| formula | symmetry | functional | calculated electronic band gap [eV] |
|---|---|---|---|
| RbAu3Ge | R3m | DFT (PBEsol) | 0.00 |